Simulation summary

orthorhombic Ba₄P₂O (space group Cmce) (-1% (001) biaxial strain) was studied in DFT-HSE06, where its mean atomic volume equals 31 Å^3/atom. Within SOGGA, cubic Hf₃TaO (space group Pm3̄m) is found to have a DOS near EF (about ±0.2 eV) of 0.511 states/eV per atom. Within PET-OMat-S (machine-learned potential), AlNi2Cu3 (space group P6/mmm) is found to have a G_Hill of 57.57 GPa, an isotropic Young's modulus in the Voigt–Reuss–Hill (VRH) scheme of 152.4 GPa, a c11 of 231.8 GPa, a c12 of 127.1 GPa, a c13 of 76.24 GPa and a c33 of 272.2 GPa. tetragonal Zr₂RuIn (space group P4/mmm) (under 4 GPa) was studied in WC, where its DOS near EF (about ±0.2 eV) equals 0.789 states/eV per atom and its Fermi velocity averaged over the Fermi surface equals 2.717 10⁵ m/s. rhombohedral BeHg₃TeS₃ (space group R3m) was studied in optB88-vdW, where its E_f equals -0.3 eV/atom. Within PET-MAD-S 1.6 (machine-learned potential), Ir2SnPb3 (space group Pn-3m) is found to have an E_f of 0.0 eV/atom. rhombohedral CrAlCl₆ (space group R3̄) was studied in DFT-PBEsol, where its hole effective mass (harmonic mean over directions) equals 3.319 m_e, its G_Hill equals 34.10 GPa, its isotropic Young's modulus in the Voigt–Reuss–Hill (VRH) scheme equals 80.63 GPa, its c11 equals 76.04 GPa, its c12 equals 9.55 GPa and its c13 equals 30.03 GPa. Within HISS+SOC, monoclinic Na₂Ga₂OSe₃ (space group C2) (ε = +1% along [010], all other strain components zero) is found to have a calculated VBM–CBM gap of 3.2 eV.